Simulation summary

RPBE at r²SCAN's lattice run on HfO₂ in Pca2₁, complex of a H interstitial and a substitutional Sc impurity at the Hf site, charge -2, C1 symmetry, local vibrational mode: the 3rd highest of 3 finished: harmonic wavenumber ν̃ = 1065 1/cm